Relaxed structures from a DFT study of CO on S's site in free-standing monolayer 2H-MoS2

They can include metastable forms and reference structures, such as a clean host or a free molecule. Learned potentials proposed many of the starting structures, and made any amorphous part.

A slab (CMo36OS71), relaxed in HSE06:
109
Lattice="18.902 0 0 -9.451 16.3696 0 0 0 19" pbc="T T F"
S -0.002 1.816 7.427
S 3.169 1.799 7.443
S 15.749 1.834 7.425
S 1.569 4.571 7.443
S 7.889 15.447 7.424
S 4.718 15.454 7.447
S 6.307 1.814 7.464
S 9.455 1.818 7.468
S 12.605 1.823 7.465
S -1.574 4.522 7.47
S 4.732 4.549 7.455
S 7.883 4.547 7.467
S 11.032 4.548 7.472
S 14.181 4.546 7.474
S -3.148 7.269 7.479
S -0.005 7.268 7.476
S 3.151 7.281 7.464
S 6.306 7.279 7.467
S 9.457 7.277 7.475
S 12.606 7.274 7.482
S -4.727 10.001 7.485
S -1.58 9.997 7.482
S 1.571 9.999 7.471
S 4.728 10.005 7.468
S 7.881 10.005 7.472
S 11.029 10.005 7.482
S -6.304 12.734 7.479
S -3.156 12.728 7.482
S -0.006 12.726 7.473
S 3.146 12.726 7.462
S 6.307 12.729 7.465
S 9.454 12.733 7.474
S -7.896 15.47 7.469
S -4.733 15.456 7.476
S -1.579 15.456 7.471
S 1.569 15.457 7.462
Mo 3.142 0.016 9.012
Mo 6.298 0 9.018
Mo 12.602 -0.001 9.003
Mo 15.764 0.005 8.976
Mo 18.822 0.029 8.979
Mo 17.314 2.641 8.979
Mo 1.587 2.733 8.976
Mo 4.727 2.73 9.002
Mo 7.879 2.727 9.013
Mo 11.031 2.727 9.016
Mo 14.192 2.719 9.015
Mo 0.011 5.439 9.013
Mo 15.756 5.444 9.018
Mo 3.154 5.454 9.002
Mo 6.304 5.457 9.009
Mo 9.455 5.455 9.019
Mo 12.605 5.451 9.024
Mo -4.722 8.179 9.031
Mo -1.575 8.175 9.028
Mo 1.575 8.18 9.018
Mo 4.728 8.185 9.013
Mo 7.878 8.186 9.019
Mo 11.029 8.184 9.027
Mo -6.302 10.916 9.031
Mo -3.152 10.91 9.031
Mo -0.001 10.909 9.023
Mo 3.15 10.911 9.015
Mo 6.303 10.915 9.016
Mo 9.449 10.917 9.024
Mo -4.732 13.643 9.028
Mo -1.578 13.64 9.023
Mo 1.575 13.639 9.012
Mo 4.726 13.639 9.003
Mo 11.019 13.649 9.018
Mo 7.877 13.656 9.014
Mo -0.001 16.368 9.015
C 0.237 1.955 10.412
S -1.566 4.482 10.534
S -7.926 15.497 10.533
S 4.738 15.466 10.537
S 3.146 1.834 10.552
S 6.297 1.823 10.558
S 9.453 1.817 10.562
S 12.611 1.81 10.558
S 15.782 1.783 10.559
S 1.587 4.533 10.552
S 4.727 4.546 10.552
S 7.875 4.545 10.561
S 11.028 4.541 10.569
S 14.186 4.536 10.568
S -3.144 7.259 10.576
S 0.004 7.256 10.566
S 3.154 7.268 10.558
S 6.301 7.273 10.562
S 9.451 7.273 10.57
S 12.603 7.269 10.575
S -4.726 10.001 10.578
S -1.573 9.998 10.574
S 1.578 9.999 10.566
S 4.726 10.004 10.562
S 7.873 10.005 10.569
S 11.023 10.005 10.575
S -6.31 12.743 10.576
S -3.152 12.734 10.574
S 0.003 12.732 10.566
S 3.154 12.734 10.557
S 6.3 12.741 10.558
S 9.447 12.742 10.568
S -4.738 15.471 10.566
S -1.577 15.462 10.566
S 1.58 15.46 10.557
S 7.862 15.501 10.558
O 0.117 1.882 11.576

A slab (CMo36OS71, charge +2), relaxed in rev-vdW-DF2:
109
Lattice="19.0201 0 0 -9.5101 16.4719 0 0 0 19" pbc="T T F"
S 15.85 1.864 7.329
S -1.607 4.564 7.345
S -7.946 15.543 7.345
S 7.954 15.54 7.329
S -0.012 1.824 7.361
S 3.149 1.837 7.381
S 6.341 1.831 7.361
S 9.51 1.834 7.355
S 12.68 1.84 7.353
S 1.581 4.553 7.382
S 4.752 4.574 7.364
S 7.926 4.579 7.355
S 11.093 4.58 7.355
S 14.258 4.584 7.361
S -3.175 7.318 7.367
S -0.005 7.31 7.371
S 3.171 7.321 7.361
S 6.344 7.32 7.355
S 9.511 7.321 7.357
S 12.677 7.323 7.36
S -4.758 10.065 7.362
S -1.588 10.062 7.361
S 1.586 10.062 7.355
S 4.758 10.064 7.355
S 7.928 10.063 7.355
S 11.096 10.062 7.36
S -6.345 12.809 7.367
S -3.175 12.811 7.361
S -0.001 12.811 7.356
S 3.176 12.812 7.351
S 6.348 12.807 7.353
S 9.514 12.801 7.361
S -4.766 15.558 7.371
S -1.588 15.559 7.355
S 1.589 15.561 7.351
S 4.771 15.566 7.352
Mo 3.148 0.018 8.93
Mo 6.338 0.002 8.929
Mo 9.512 0.002 8.922
Mo 12.687 0.008 8.917
Mo 15.891 0.023 8.899
Mo 4.758 2.742 8.934
Mo 11.094 2.75 8.925
Mo 14.266 2.749 8.927
Mo 17.425 2.748 8.899
Mo 7.925 2.752 8.926
Mo 0.005 5.463 8.93
Mo 3.169 5.495 8.934
Mo 6.341 5.491 8.927
Mo 9.51 5.492 8.926
Mo 12.674 5.494 8.929
Mo 15.846 5.486 8.937
Mo -1.591 8.234 8.934
Mo 1.586 8.233 8.929
Mo 4.761 8.233 8.926
Mo 7.926 8.236 8.926
Mo 11.092 8.234 8.929
Mo 14.261 8.235 8.932
Mo -3.172 10.98 8.93
Mo 0.002 10.978 8.925
Mo 3.173 10.982 8.922
Mo 6.343 10.978 8.925
Mo 9.51 10.974 8.929
Mo 12.677 10.978 8.932
Mo -4.76 13.723 8.934
Mo -1.587 13.73 8.925
Mo 1.59 13.729 8.919
Mo 4.765 13.729 8.917
Mo 7.929 13.726 8.927
Mo 11.089 13.725 8.937
Mo 9.507 16.462 8.899
Mo 1.525 2.711 8.983
S 3.202 1.824 10.518
S 6.351 1.83 10.499
S 9.511 1.831 10.493
S 12.677 1.828 10.491
S 15.876 1.834 10.469
S -1.587 4.553 10.485
S 1.596 4.606 10.518
S 4.764 4.581 10.502
S 7.927 4.579 10.497
S 11.09 4.576 10.498
S 14.251 4.577 10.498
S -3.174 7.324 10.501
S -0.003 7.31 10.496
S 3.175 7.33 10.499
S 6.344 7.321 10.497
S 9.508 7.32 10.497
S 12.675 7.322 10.501
S -4.756 10.066 10.501
S -1.583 10.069 10.498
S 1.587 10.068 10.495
S 4.756 10.066 10.493
S 7.923 10.062 10.498
S 11.093 10.061 10.501
S -6.339 12.806 10.501
S -3.166 12.812 10.498
S 0.005 12.814 10.489
S 3.176 12.818 10.487
S 6.337 12.81 10.491
S 9.504 12.799 10.498
S -7.946 15.566 10.485
S -4.766 15.56 10.496
S -1.582 15.558 10.495
S 1.594 15.559 10.487
S 4.783 15.573 10.474
S 7.942 15.577 10.469
C 0.41 2.066 10.599
O 0.03 1.848 11.671

A slab (CMo36OS71, charge +1, net moment 1 μB), relaxed in r2SCAN+rVV10:
109
Lattice="19.0338 0 0 -9.5169 16.4837 0 0 0 19" pbc="T T F"
S -0.007 1.837 7.446
S 3.171 1.835 7.441
S 15.864 1.859 7.435
S -1.607 4.566 7.435
S 1.597 4.574 7.429
S -7.933 15.57 7.441
S 7.942 15.563 7.429
S 6.346 1.834 7.454
S 9.518 1.835 7.456
S 12.692 1.839 7.457
S 4.763 4.581 7.452
S 7.933 4.581 7.455
S 11.103 4.582 7.458
S 14.271 4.583 7.459
S -3.176 7.323 7.457
S 0 7.316 7.453
S 3.177 7.324 7.451
S 6.348 7.328 7.453
S 9.518 7.327 7.456
S 12.688 7.327 7.458
S -4.759 10.073 7.456
S -1.586 10.07 7.453
S 1.589 10.071 7.45
S 4.762 10.073 7.452
S 7.933 10.072 7.453
S 11.104 10.073 7.455
S -6.345 12.821 7.454
S -3.173 12.822 7.455
S 0.002 12.821 7.453
S 3.177 12.822 7.45
S 6.35 12.82 7.451
S 9.519 12.818 7.452
S -4.76 15.571 7.457
S -1.586 15.571 7.455
S 1.591 15.572 7.453
S 4.769 15.576 7.453
Mo 3.162 0.008 9.002
Mo 6.343 0.004 9.012
Mo 9.519 0.002 9.01
Mo 12.696 0.006 9.009
Mo 15.895 0.013 8.994
Mo 19.022 0.007 8.992
Mo 7.931 2.75 9.012
Mo 1.576 2.756 8.992
Mo 4.757 2.752 9.008
Mo 11.104 2.75 9.014
Mo 14.281 2.752 9.016
Mo 17.443 2.752 8.988
Mo 0.007 5.462 8.994
Mo 3.17 5.488 9.006
Mo 6.346 5.497 9.01
Mo 9.517 5.497 9.014
Mo 12.688 5.497 9.016
Mo 15.862 5.491 9.016
Mo -4.759 8.242 9.014
Mo -1.586 8.236 9.009
Mo 1.59 8.236 9.005
Mo 4.761 8.24 9.009
Mo 7.932 8.243 9.012
Mo 11.103 8.243 9.014
Mo -6.345 10.991 9.012
Mo -3.171 10.989 9.011
Mo 0.003 10.986 9.007
Mo 3.176 10.989 9.007
Mo 6.349 10.99 9.009
Mo 9.517 10.989 9.01
Mo -4.761 13.739 9.012
Mo -1.585 13.738 9.01
Mo 1.592 13.738 9.007
Mo 4.767 13.739 9.005
Mo 7.937 13.745 9.007
Mo 11.1 13.738 9.008
C 0.19 1.723 10.421
S 15.887 1.834 10.548
S -1.573 4.558 10.548
S 3.163 1.842 10.558
S 6.343 1.835 10.567
S 9.517 1.832 10.568
S 12.69 1.831 10.567
S 1.581 4.562 10.563
S 4.76 4.581 10.565
S 7.93 4.581 10.568
S 11.101 4.58 10.572
S 14.272 4.583 10.573
S -3.17 7.328 10.568
S 0.003 7.304 10.554
S 3.172 7.322 10.563
S 6.345 7.328 10.568
S 9.517 7.328 10.57
S 12.688 7.33 10.572
S -4.758 10.076 10.569
S -1.582 10.07 10.564
S 1.588 10.069 10.562
S 4.76 10.074 10.564
S 7.931 10.075 10.568
S 11.103 10.076 10.569
S -6.347 12.824 10.567
S -3.172 12.822 10.566
S 0.005 12.82 10.563
S 3.179 12.824 10.562
S 6.349 12.825 10.563
S 9.517 12.82 10.566
S -7.943 15.574 10.558
S -4.768 15.576 10.564
S -1.586 15.569 10.566
S 1.593 15.569 10.564
S 4.781 15.58 10.554
S 7.944 15.583 10.564
O 0.008 1.831 11.571

A slab (CMo36OS71, charge +1, net moment 1 μB), relaxed in rev-vdW-DF2:
109
Lattice="19.0201 0 0 -9.5101 16.4719 0 0 0 19" pbc="T T F"
S -0.008 1.823 7.419
S 3.171 1.828 7.417
S 6.342 1.829 7.43
S 9.511 1.83 7.431
S 12.681 1.836 7.431
S 15.848 1.851 7.402
S -1.596 4.555 7.429
S 1.584 4.575 7.416
S 4.759 4.576 7.425
S 7.929 4.576 7.429
S 11.096 4.577 7.434
S 14.263 4.577 7.438
S -3.172 7.314 7.441
S -0.004 7.309 7.439
S 3.172 7.32 7.429
S 6.344 7.321 7.429
S 9.513 7.321 7.435
S 12.68 7.32 7.44
S -4.757 10.063 7.442
S -1.589 10.059 7.439
S 1.583 10.06 7.432
S 4.757 10.064 7.431
S 7.928 10.063 7.434
S 11.096 10.063 7.44
S -6.345 12.81 7.441
S -3.177 12.809 7.439
S -0.003 12.808 7.433
S 3.172 12.808 7.427
S 6.347 12.807 7.431
S 9.512 12.806 7.437
S 7.944 15.542 7.402
S -7.947 15.555 7.429
S -4.766 15.557 7.44
S -1.589 15.556 7.432
S 1.585 15.557 7.427
S 4.762 15.559 7.426
Mo 3.151 0.019 8.996
Mo 6.335 0.002 9.001
Mo 9.51 -0.001 8.998
Mo 12.683 0.003 8.993
Mo 15.881 0.016 8.976
Mo 18.982 0.005 8.98
Mo 1.576 2.739 8.991
Mo 4.752 2.747 8.994
Mo 7.925 2.746 8.998
Mo 11.096 2.746 9.001
Mo 14.273 2.743 9.003
Mo 17.423 2.706 8.98
Mo 0.008 5.463 8.996
Mo 3.172 5.484 8.994
Mo 6.343 5.49 8.996
Mo 9.511 5.49 9.002
Mo 12.678 5.488 9.007
Mo 15.849 5.481 9.008
Mo -1.587 8.227 9.008
Mo 1.586 8.228 9.001
Mo 4.757 8.232 8.998
Mo 7.926 8.234 9.002
Mo 11.094 8.233 9.008
Mo 14.265 8.232 9.011
Mo -3.172 10.978 9.008
Mo 0 10.976 9.002
Mo 3.171 10.978 8.998
Mo 6.342 10.979 9.001
Mo 9.509 10.978 9.006
Mo 12.678 10.98 9.01
Mo -4.762 13.727 9.008
Mo -1.588 13.726 9.002
Mo 1.587 13.726 8.996
Mo 4.761 13.725 8.993
Mo 7.928 13.732 9.003
Mo 11.088 13.728 9.008
C 0.207 1.954 10.437
S 4.776 15.567 10.549
S 3.168 1.84 10.569
S 6.338 1.833 10.566
S 9.509 1.829 10.567
S 12.681 1.825 10.566
S 15.869 1.818 10.564
S -1.58 4.538 10.552
S 1.595 4.567 10.568
S 4.759 4.576 10.564
S 7.924 4.574 10.568
S 11.092 4.572 10.573
S 14.261 4.571 10.575
S -3.169 7.314 10.577
S 0.003 7.299 10.567
S 3.173 7.315 10.566
S 6.34 7.318 10.568
S 9.508 7.318 10.574
S 12.678 7.317 10.577
S -4.756 10.064 10.578
S -1.583 10.062 10.573
S 1.587 10.061 10.568
S 4.755 10.063 10.567
S 7.922 10.063 10.573
S 11.093 10.063 10.577
S -6.344 12.813 10.577
S -3.171 12.813 10.573
S 0.003 12.811 10.567
S 3.174 12.813 10.563
S 6.338 12.812 10.566
S 9.506 12.807 10.575
S -7.954 15.577 10.552
S -4.771 15.567 10.567
S -1.587 15.558 10.568
S 1.59 15.556 10.563
S 7.925 15.576 10.563
O 0.032 1.843 11.598

A slab (CMo36OS71, charge -1, net moment 1 μB), relaxed in rev-vdW-DF2:
109
Lattice="19.0201 0 0 -9.5101 16.4719 0 0 0 19" pbc="T T F"
S -0.008 1.834 7.431
S 3.183 1.818 7.481
S 6.344 1.827 7.519
S 9.511 1.828 7.532
S 12.679 1.828 7.524
S 15.842 1.829 7.483
S -1.588 4.582 7.484
S 1.585 4.603 7.47
S 4.754 4.577 7.512
S 7.927 4.574 7.53
S 11.098 4.574 7.533
S 14.27 4.573 7.521
S -3.169 7.322 7.524
S -0.001 7.332 7.513
S 3.171 7.327 7.52
S 6.34 7.322 7.528
S 9.512 7.32 7.534
S 12.683 7.32 7.533
S -4.753 10.066 7.532
S -1.585 10.07 7.529
S 1.584 10.071 7.527
S 4.753 10.067 7.53
S 7.924 10.066 7.528
S 11.097 10.066 7.53
S -6.335 12.81 7.52
S -3.167 12.811 7.53
S -0.001 12.812 7.532
S 3.165 12.81 7.527
S 6.335 12.808 7.52
S 9.509 12.812 7.512
S 7.901 15.543 7.469
S -7.91 15.552 7.481
S -4.749 15.553 7.515
S -1.583 15.555 7.53
S 1.581 15.555 7.529
S 4.744 15.552 7.512
Mo 18.993 0.017 9.005
Mo -1.561 2.729 9.027
Mo 1.559 2.759 9.004
Mo 3.163 0.004 9.063
Mo 6.337 -0.001 9.09
Mo 4.744 2.742 9.069
Mo 7.922 2.743 9.095
Mo 11.099 2.742 9.098
Mo 14.279 2.737 9.079
Mo -3.156 5.483 9.079
Mo 0.008 5.484 9.059
Mo 3.158 5.484 9.072
Mo 6.335 5.489 9.09
Mo 9.511 5.489 9.099
Mo 12.687 5.486 9.096
Mo -4.75 8.234 9.098
Mo -1.583 8.236 9.091
Mo 1.583 8.237 9.088
Mo 4.752 8.235 9.094
Mo 7.924 8.237 9.098
Mo 11.097 8.236 9.1
Mo -6.339 10.986 9.096
Mo -3.169 10.983 9.099
Mo 0 10.982 9.098
Mo 3.168 10.982 9.097
Mo 6.339 10.985 9.094
Mo 9.509 10.987 9.09
Mo -7.928 13.738 9.069
Mo -4.756 13.73 9.09
Mo -1.585 13.727 9.099
Mo 1.584 13.726 9.098
Mo 4.753 13.727 9.087
Mo 7.925 13.741 9.073
Mo -0.001 16.47 9.099
Mo 3.171 16.47 9.09
Mo 6.349 16.468 9.058
C 0.083 1.787 10.358
S 3.116 1.846 10.614
S 15.903 1.824 10.623
S -1.555 4.532 10.623
S 1.561 4.532 10.626
S 4.737 4.565 10.643
S 0.002 7.301 10.645
S 9.51 12.832 10.644
S -7.966 15.596 10.613
S -4.774 15.568 10.649
S 4.773 15.564 10.645
S 7.949 15.6 10.627
S 6.32 1.831 10.653
S 9.509 1.83 10.664
S 12.698 1.828 10.657
S 7.918 4.573 10.662
S 11.101 4.572 10.665
S 14.286 4.564 10.652
S -3.159 7.307 10.658
S 3.161 7.306 10.652
S 6.335 7.317 10.661
S 9.51 7.321 10.666
S 12.686 7.317 10.665
S -4.755 10.067 10.665
S -1.584 10.062 10.664
S 1.585 10.061 10.663
S 4.755 10.066 10.662
S 7.926 10.073 10.661
S 11.093 10.074 10.662
S -6.351 12.829 10.654
S -3.175 12.816 10.665
S 0 12.811 10.666
S 3.174 12.814 10.662
S 6.348 12.827 10.652
S -1.591 15.559 10.664
S 1.589 15.558 10.664
O 0.003 1.831 11.569

A slab (CMo36OS71, charge -2), relaxed in rev-vdW-DF2:
109
Lattice="19.0201 0 0 -9.5101 16.4719 0 0 0 19" pbc="T T F"
S 0 1.83 7.421
S 3.193 1.814 7.485
S 6.344 1.824 7.539
S 12.676 1.824 7.539
S 15.829 1.814 7.485
S -1.582 4.603 7.485
S 1.581 4.603 7.485
S 4.75 4.572 7.531
S 14.27 4.573 7.531
S -3.167 7.328 7.539
S 0 7.337 7.529
S 3.166 7.327 7.539
S -6.332 12.811 7.539
S 6.332 12.811 7.539
S 9.51 12.818 7.531
S -7.9 15.547 7.485
S -4.741 15.549 7.529
S 4.741 15.549 7.529
S 7.899 15.546 7.485
S 9.51 1.826 7.553
S 7.924 4.572 7.55
S 11.096 4.572 7.55
S 6.336 7.322 7.55
S 9.51 7.321 7.554
S 12.684 7.322 7.55
S -4.751 10.069 7.553
S -1.583 10.074 7.55
S 1.583 10.074 7.55
S 4.751 10.068 7.553
S 7.922 10.069 7.55
S 11.098 10.069 7.55
S -3.163 12.809 7.551
S 0 12.812 7.555
S 3.163 12.809 7.55
S -1.58 15.552 7.551
S 1.579 15.552 7.551
Mo -0.001 0.023 9.006
Mo -1.564 2.735 9.006
Mo 1.566 2.733 9.006
Mo 3.169 0.001 9.071
Mo 15.851 0.001 9.071
Mo 4.74 2.734 9.086
Mo 7.92 2.74 9.116
Mo 11.1 2.74 9.115
Mo 14.281 2.734 9.086
Mo -3.153 5.483 9.086
Mo -0.001 5.49 9.071
Mo 3.152 5.483 9.086
Mo 6.331 5.486 9.109
Mo 9.51 5.488 9.118
Mo 12.688 5.486 9.109
Mo -4.748 8.235 9.115
Mo -1.581 8.239 9.109
Mo 1.581 8.239 9.109
Mo 4.748 8.234 9.115
Mo 7.922 8.238 9.118
Mo 11.098 8.238 9.118
Mo -6.338 10.988 9.115
Mo -3.166 10.983 9.121
Mo 0 10.983 9.122
Mo 3.167 10.983 9.121
Mo 6.338 10.988 9.115
Mo 9.51 10.991 9.109
Mo -7.923 13.746 9.086
Mo -4.75 13.728 9.109
Mo -1.583 13.726 9.122
Mo 1.584 13.726 9.122
Mo 4.751 13.728 9.109
Mo 7.923 13.746 9.086
Mo -3.169 16.467 9.109
Mo 0 16.468 9.121
Mo 3.169 16.467 9.109
C 0 1.831 10.355
S 3.102 1.835 10.631
S 15.919 1.836 10.63
S -1.555 4.514 10.63
S 1.555 4.514 10.629
S -7.964 15.614 10.63
S 7.963 15.613 10.63
S 6.316 1.828 10.673
S 9.51 1.829 10.684
S 12.704 1.828 10.672
S 4.728 4.56 10.658
S 7.916 4.572 10.68
S 11.104 4.572 10.68
S 14.292 4.56 10.658
S -3.156 7.302 10.672
S 0 7.298 10.663
S 3.156 7.301 10.672
S 6.332 7.315 10.68
S 9.51 7.321 10.683
S 12.688 7.315 10.68
S -4.754 10.067 10.684
S -1.584 10.061 10.687
S 1.584 10.061 10.687
S 4.754 10.066 10.684
S 7.926 10.076 10.68
S 11.094 10.076 10.68
S -6.35 12.833 10.673
S -3.174 12.815 10.687
S 0 12.812 10.691
S 3.174 12.815 10.687
S 6.35 12.833 10.672
S 9.51 12.843 10.658
S -4.775 15.568 10.664
S -1.59 15.558 10.687
S 1.59 15.558 10.687
S 4.775 15.569 10.664
O -0.001 1.832 11.579
